We ran r2SCAN+rVV10 on a surface Ga atom (bonded to 4 O, and to N of the adsorbate; 1.1 Å below the adsorbate-free surface's top heavy atom) beside the adsorbed product of the step O-Ga(NMe2)2* + H2O → O-Ga(NMe2)(OH)* + HNMe2 (earlier: Ga(NMe2)3 monomer binds at O-H and loses NMe2 as HNMe2) on amorphous InGaZnO4 with 6.9 OH per nm² (coverage 0.86 per nm²) (remark: one small patch, and a learned potential made the glass; the surface is metastable, as it has a lower form; the product may have lower forms) and found that its shortest bond length Ga-O is 1.86 Å, its longest bond length Ga-O is 2.05 Å and its bond length Ga-N (to the adsorbate) is 2.01 Å.